crystal; case; method; remark; result
methylated a-SiO₂ slab modeling SiOCH, bearing 2.8 Si-CH₃ groups and 1.4 OH groups per nm²; "reaction Ru(chd)(CO)3 → Ru(chd)(CO)2* + CO (Ru(chd)(CO)3 = tricarbonyl(1,3-cyclohexadiene)ruthenium) at a full inhibitor layer of acetic acid (bound by AcOH + OH* → C2H3O2* + H2O; 0.7 per nm²), A = 1.45 nm² per cell"; optB88-vdW//r2SCAN+rVV10; "not checked against measurements; one patch of a glass that a learned potential made; the slab may have a lower form"; "reaction energy (from the separated reactants to the adsorbed products) 0.44 eV; reaction energy (from the separated reactants to the separated products) 0.76 eV"
elementary step CCC(C)O* + * → CCCC* + O* on Ru(101̄1); -; r2SCAN+rVV10//rev-vdW-DF2; not checked against measurements; reaction energy (each species adsorbed separately) -0.64 eV
the reaction Rh(Me-amd)* + H* → Rh* + HMe-amd* on Si-terminated MnP-type RhSi(011) (axes b < a < c); HMe-amd: N,N'-dimethylacetamidine, Me-amd: N,N'-dimethylacetamidinate; r2SCAN+rVV10//rev-vdW-DF2; this method puts whole depositions too far uphill; reaction energy (each species adsorbed separately) 0.54 eV
bare TiN(100); "reaction RuO4 → RuO4* (between the inhibitors) at a full inhibitor layer of benzotriazole (bound by benzotriazole → C6H4N3* + ½ H2; 5.0 per nm²), 1.78 nm² cell"; rev-vdW-DF2//r2SCAN+rVV10; not checked against measurements; reaction energy (from the separated reactants to the adsorbed products) -2.33 eV
the reaction CH2CHC(C)O* → CHCHC(C)O* + H* on Mo(321); -; optB88-vdW//rev-vdW-DF2; not checked against measurements; reaction energy (each species adsorbed separately) -0.47 eV
a-Si₃N₄ slab terminated by NH₂ (4.3 nm⁻²) and NH (4.3 nm⁻²); "reaction [C2F3O2]* + Hf(NMe2)4 → NMe2* + [C2F3O2]Hf(NMe2)3 (Hf(NMe2)4 = tetrakis(dimethylamido)hafnium) at a full inhibitor layer of CF3COOH (bound by CF3COOH + NH2* → C2O2F3* + NH3; 3.4 per nm²), A = 1.16 nm² per cell"; ωB97M-V//r2SCAN+rVV10; "not checked against measurements; its edge-sharing tetrahedra may be unusually reactive; one patch of a glass that a learned potential made; the slab has a lower form"; "reaction energy (from the separated reactants to the adsorbed products) -1.51 eV; reaction energy (from the separated reactants to the separated products) -0.96 eV"
Si(100)-(2×1) surface with every surface dimer terminated by one F per atom; "etch step (*Ge)2SiF2 → the surface without it + SiF2(g) (SiF2 leaving; once the site has reacted with 1 F2; Ge in place of two of the site's Si neighbours), surface area of 1.18 nm² per cell"; RPBE//r2SCAN+rVV10; not checked against measurements; reaction energy (to the adsorbed products, before desorption) 1.62 eV
glassy Ta₂O₅; reaction Ta-O + HF → Ta-F + H-O of one molecule with one Ta-O bond, for cleavage of one 2.06 Å bond selected for a low transition-state energy, where the attacked Ta has 5 O neighbors and the departing O has 2 Ta neighbors, with an Ta–O–Ta angle of 139°; r2SCAN on r2SCAN+rVV10 geometries; "the same calculation in r2SCAN+rVV10 missed its lab check on reaction energies; a learned potential made the glass; other bonds change too; the search is unsure in glasses with a metal; the attacked bond doesn't fully break"; reaction energy (from the free gas and the empty glass, negative if favourable) -0.68 eV